First-principles data

1. amorphous InGaZnO4 (cooled at 3 K/ps), Ga atom (neighbours O at 1.92, 1.97, 2.00, 2.02 and 2.06 Å; H at 1.72 Å; nearest metal Ga at 2.96 Å; 1.72 Å from the defect) at interstitial H (charge -1; as H on metal; nearest metals Ga at 1.7 Å, Zn at 1.8 Å, Ga at 2.5 Å, In at 2.9 Å and In at 3.2 Å): LAK ΔSCF on r2SCAN geometries (remark: not checked against measurements; a learned potential made the glass; usually not the lowest form at this charge; without the cell's charged background, about 0.2 eV higher per unit of positive charge) core-level Ga 2p binding-energy shift (relative to its element's mean in the defect-free film) -0.42 eV